Within PET-MAD-S 1.6 (machine-learned potential), MgBeSnPbAs4 (space group I-4) is found to have a bulk modulus of 55 GPa.

A neutral Hf-site vacancy (V_Hf) in HfNbMnCo (space group F-43m) (32-atom host supercell, chemical potentials taken from the elemental phases) was studied in r²SCAN (remark: doubtful: it includes the strain energy of another functional's geometry), where its formation energy equals 3.88 eV.

Within r2SCAN+SOC, a neutral interstitial H atom (H_i) in Mg14ZnGa (space group P-6m2) (calculated in a cell of 48 atoms) is found to have a density of states within about 0.4 eV of the Fermi level of 0.337 states/eV per atom.

Within HSE, a neutral Si-site vacancy (V_Si) (site 6 of 7) in Ti3WGeSi7 (space group P2) (calculated in a cell of 36 atoms) is found to have a density of states within about 0.4 eV of the Fermi level of 0.296 states/eV per atom.

the SrMg2Bi2 (110) surface (space group C2/m) (9.0 Å thick) was studied in HISS, where its ionization potential equals 4.78 eV.

Within GGA-PBEsol, a Hg-on-Al substitution (Hg_Al) (site 1 of 3) in WAl5 (space group P6322) (1-in-30 replacement) is found to have a substitution energy of 1.55 eV.

MgZn2WN4 (space group I-42m) was studied in r2SCAN+rVV10+SOC (remark: doubtful: it includes the strain energy of another functional's geometry), where its formation energy equals -0.65 eV per atom.

The (001) surface of Ba2CuO4 (space group I4/mmm) (6.4 Å film) was studied in rev-vdW-DF2, where its work function equals 3.40 eV.

the Pb3CdSeTe3 (010) surface (space group Cm) (4.4 Å thick) was studied in GGA-PBEsol, where its ionization potential equals 4.86 eV.

Within GGA-PBEsol, neutral Cd on the Te site (Cd_Te) (next to 1 Cd and 3 Zn) in Cd3Zn3S4Te2 (space group Cm) (calculated in a cell of 36 atoms) is found to have a calculated widest gap near the Fermi level of 0.560 eV and a calculated gap between filled and empty levels of 0.560 eV.

Within r2SCAN+rVV10, a neutral Nb-site vacancy (v_Nb) in VNbCSn (space group P-6m2) (32-atom host supercell, chemical potentials taken from the elemental phases) (remark: doubtful: it includes the strain energy of another functional's geometry) is found to have a formation energy of 2.73 eV.

InAlSe3 (space group Cc) was studied in GGA-PBEsol, where its mean electron effective mass equals 0.15 electron masses.